Au2BrI in P-421m was studied in PET-MAD-S 1.6+D3(BJ) (machine-learned potential) (remark: without LO-TO splitting), where its highest-frequency Γ mode without LO–TO splitting equals 228 cm-1. Within DFT-HSE06, RuRh3 in Cmmm (remark: without LO-TO splitting) is found to have a highest-frequency Γ mode without LO–TO splitting of 237 cm-1. Within DFT-PBEsol, AuCoBa$_2$N in P4/mmm (at 3 GPa) (remark: without LO-TO splitting) is found to have a highest-frequency Γ mode without LO–TO splitting of 848 cm-1. CdI2-type germanium(II) iodide in P$\bar{3}$m1 (+1.5% biaxial strain in the (0001) plane, other dimensions held) was studied in r2SCAN+rVV10 (remark: without LO-TO splitting), where its highest-frequency Γ mode without LO–TO splitting equals 169 cm-1. gamma′-trinickel aluminide (-1% uniaxial strain along [001]) was studied in DFT-PBEsol (remark: without LO-TO splitting), where its highest-frequency Γ mode without LO–TO splitting equals 347 cm-1. ordered In$_{0.6}$Ga$_{0.4}$As$_{0.8}$P$_{0.2}$ in R3m was studied in DFT-r2SCAN (remark: without LO-TO splitting), where its highest-frequency Γ mode without LO–TO splitting equals 327 cm-1. ordered Mg$_{0.8}$Zn$_{0.2}$S$_{0.6}$Se$_{0.4}$ in R3m was studied in DFT-r2SCAN (remark: without LO-TO splitting), where its highest-frequency Γ mode without LO–TO splitting equals 402 cm-1. Within DFT-r2SCAN, Ba$_2$In$_2$O$_5$ (barium indium oxide) in P2$_1$/c (remark: without LO-TO splitting) is found to have a highest-frequency Γ mode without LO–TO splitting of 826 cm-1. Within DFT-r2SCAN, HgAt in F$\bar{4}$3m (on the lattice of AgAt) (remark: without LO-TO splitting) is found to have a highest-frequency Γ mode without LO–TO splitting of 100 cm-1. Ag$_2$Ni$_3$Co in P2/m (on the lattice of CoNi3Cu2) was studied in DFT-PBEsol (remark: without LO-TO splitting), where its highest-frequency Γ mode without LO–TO splitting equals 370 cm-1. Within DFT-r2SCAN, TiCu in Pmma (remark: without LO-TO splitting) is found to have a highest-frequency Γ mode without LO–TO splitting of 272 cm-1. Within DFT-PBEsol, AgCu$_4$Sr in F$\bar{4}$3m (remark: without LO-TO splitting) is found to have a highest-frequency Γ mode without LO–TO splitting of 241 cm-1.